DFT results

| crystal | case | method | remark | result |
|---|---|---|---|---|
| 2H-WS2 (P63/mmc) with P on 2.08% of the S sites (7.7×10²⁰ cm⁻³) | bulk layered crystal, periodic array of neutral dopants, at the undoped r2SCAN+rVV10 lattice, no spin-orbit coupling | HSE06 on r2SCAN+rVV10 geometries | this method missed its lab check | m*_h,opt 0.744 m_0; plasma energy E_p without background dielectric screening 1.19 eV |
| palladium cluster containing 4 atoms, supported on ruthenium(0001) | minimum-energy surface-parallel geometry | r2SCAN+rVV10 | - | shortest intracluster Pd–Pd distance 2.77 angstrom; shortest interatomic distance to Ru in the surface 2.60 angstrom; net atomic charge summed over the cluster, Bader method -0.59 e; m_s of the cluster (Hirshfeld, net) 0.0 μB; adhesion energy relative to the free cluster frozen in its supported geometry (positive = bound) 11.71 eV |
| (Gd + Ta)-doped rutile TiO2 (8-f.u. cell, Ti sites substituted with 1 Gd and 1 Ta) | single-domain Cm phase, lowest-energy configuration sampled, clamped at its stress-free lattice, 0 K, parent rutile axes ordered a ≤ b | PBEsol | the same calculation in r2SCAN+rVV10 missed its lab check; a very soft mode makes the permittivity uncertain along one axis; the cell is polar, so this may be a frozen ferroelectric's response; its symmetry isn't settled; undoped rutile TiO2 comes out much too soft | lower bound on the mean static permittivity 99; lower bound on the static permittivity along a 100; lower bound on the static permittivity along b 100; static dielectric constant along c 93.7 |
| (10-10) face of beta-Si3N4 carrying 4.5 NH2 sites and 4.5 NH sites per nm² | band of the Si-N stretch of NH2 bonded to Si (mixed with the motion of the slab's own bonds; 3 modes per cell), 1.3 nm² per periodic cell | r2SCAN+rVV10 | such values missed their lab check in r2SCAN+rVV10 | intensity-weighted harmonic frequency ΣI_iω_i/ΣI_i 866 1/cm; harmonic wavenumber ν̃ of the deuterated analogue (D instead of H) 835 1/cm |